Simulation summary

| Formula | Symmetry | Theory | Formation energy [eV/atom] | expt. |
|---|---|---|---|---|
| K2SrCu | Cmcm, #63 | r2SCAN | 0.02 | - |
| KNaSb2S4 | C2, #5 | r2SCAN+rVV10 | -0.82 | - |
| erbium tantalate | I4_1/amd, #141 | r2SCAN | -3.43 | - |
| NaZn2ReN4 | P-1 | r2SCAN | -0.22 | - |
| Rh2TlPb | Fm-3m, #225 | r2SCAN | 0.07 | - |
| chalcopyrite CuBSe2 | - | r2SCAN+rVV10 | -0.19 | - |
| thallium indium disulfide-III | P6_3/mmc, #194 | r2SCAN+rVV10 | -0.71 | - |
| Y4SiSb2Br | Pmmm, #47 | r2SCAN | -1.28 | - |
| MgTi2B2O2 | R-3m | r2SCAN+rVV10 | -2.12 | - |
| GeBr5Cl | P1, #1 | rev-vdW-DF2 | -0.41 | - |
| CaLa5In2 | I4/mmm, #139 | PBEsol | -0.29 | - |
| Cs3Ag2Pb2Cl9 | Cmce, #64 | r2SCAN | -1.54 | - |
| YCu2Sn2 | P4/nmm, #129 | r2SCAN | -0.37 | - |
| KNa(IO3)2 | P21/c | r2SCAN | -0.95 | - |
| BaY2MgO5 | Immm, #71 | r2SCAN | -3.43 | - |
| scheelite-type lead tungstate | I4_1/a, #88 | r2SCAN | -2.08 | formation enthalpy = -1121.3 kJ/mol (tetragonal, 298 K) |